At the ωB97M-V//ωB97X-D3(BJ) level, the gas-phase dissociative ionization e⁻ + CrO2(NEtMe)2 → CrO(NEtMe)2 + O⁺ + 2 e⁻ (remark: not checked against measurements; the double hybrid and the other functionals disagree) shows a minimum energy thermochemically required for the reaction at 0 K of 18.32 eV.